Calculated properties

Formula  Symmetry  Case  Theory  Net spin moment of the cell [μB]  Largest spin moment on one atom [μB]
Rb3KAg2Sb2  Pm  Ge substituting for Sb (site 2 of 2), 1 in 8  TASK  1  0.298
K₃CrO₈  I4̄2m  Cs on the K site (Cs_K) (12-fold site), 1 out of 6  v2-sregTM  1.986  1.133